Computed values

PBE+D3(BJ) run on SnSe₂, sheet finished: electron affinity = 5.20 eV
rVV10 run on WSeTe, sheet (remark: doubtful) finished: electron affinity = 4.01 eV
LDA run on GaTe, sheet, bilayer, parallel stacking, Te above a hollow site (remark: doubtful) finished: electron affinity = 4.30 eV
LDA run on Bi₂Te₃, sheet, bilayer, 180° twist, Te on top of Bi (remark: doubtful) finished: electron affinity = 4.64 eV
PBE+D3 run on Bi2SeTe2, sheet finished: electron affinity = 4.44 eV
SCAN run on GaS, sheet, 180°-twisted bilayer with S in the hollow position finished: electron affinity = 3.76 eV
PBE run on WSSe, sheet, bilayer, parallel stacking, S above a hollow site (remark: doubtful) finished: electron affinity = 3.23 eV
HSE06@PBE run on PtS₂, sheet, 2L, θ = 180°, S atop S finished: electron affinity = 4.47 eV
PBEsol+D3(BJ) run on GaSe, sheet, two layers, turned 180°, Se over Se finished: electron affinity = 3.62 eV
PBE+D3(BJ) run on InS, sheet, parallel-stacked bilayer, S on top of S finished: electron affinity = 4.63 eV
r²SCAN+D3(BJ) run on PbI2, sheet, two layers, parallel, I over I finished: electron affinity = 3.70 eV
LDA run on MoS₂, sheet, bilayer, parallel stacking, S above a hollow site (remark: doubtful) finished: electron affinity = 4.40 eV
PBE+D3(BJ) run on SnS₂, sheet, parallel-stacked bilayer, S on top of S finished: electron affinity = 5.23 eV
SCAN run on InGaS2, sheet, two layers, turned 180°, S over Ga (remark: doubtful) finished: electron affinity = 4.15 eV
PBE+D3(BJ) run on ZrS₂, sheet, parallel bilayer, S-on-Zr stacking finished: electron affinity = 5.45 eV
PBE run on WS₂, sheet, bilayer, 180° twist, S on top of W finished: electron affinity = 3.91 eV
LDA run on Y₂Te₂Se, sheet, 2L, θ = 180°, Te atop Te finished: electron affinity = 5.30 eV
PBE run on PtSSe, sheet, two layers, parallel, S over S (remark: doubtful) finished: electron affinity = 4.24 eV
HSE06 run on PbBi2Te4, sheet, two layers, parallel, Te over Bi finished: electron affinity = 4.30 eV
LDA run on ZrSSe, sheet, bilayer, 180° twist, S on top of Se (remark: doubtful) finished: electron affinity = 5.69 eV
PBE run on PtSeTe, sheet, parallel bilayer, Te-on-Se stacking (remark: doubtful) finished: electron affinity = 5.08 eV
LDA run on BiSbSeTe₂, sheet, bilayer, 180° twist, Te on top of Se (remark: doubtful) finished: electron affinity = 4.72 eV
PBE+D3(BJ) run on InSe, sheet, bilayer, parallel stacking, Se above a hollow site finished: electron affinity = 4.60 eV
PBE+D3(BJ) run on SnSb₂Se₂Te₂, sheet (remark: doubtful) finished: electron affinity = 4.61 eV
HSE06+D3(BJ) run on Bi₂S₃, sheet, bilayer, parallel stacking, S above subsurface S finished: electron affinity = 5.16 eV
HSE03 run on Sb₂SSeTe, sheet, parallel bilayer, Te-on-Se stacking (remark: doubtful) finished: electron affinity = 5.57 eV
PBE+D3(BJ) run on PtO₂, sheet, parallel-stacked bilayer, O on top of O finished: electron affinity = 5.39 eV
r²SCAN+D3(BJ) run on SnSSe, sheet, parallel bilayer, Se-on-Sn stacking (remark: doubtful) finished: electron affinity = 5.70 eV
SCAN run on Tl2O, sheet, two layers, parallel, Tl over Tl finished: electron affinity = 4.05 eV
LDA run on CdF2, sheet, two layers, turned 180°, F over Cd (remark: doubtful) finished: electron affinity = 5.83 eV
LDA run on InGaSe₂, sheet, parallel bilayer, Se-on-In stacking (remark: doubtful) finished: electron affinity = 4.86 eV
r²SCAN+rVV10 run on BiSbSe₂Te, sheet, parallel bilayer, Se-on-Bi stacking finished: electron affinity = 4.70 eV